Ge1 In1 La1 [C2/m] by PBEsol -> B_0 64 GPa
magnesium hexafluorozirconate [R-3] by r2SCAN -> formation energy from the elements -3.97 eV/atom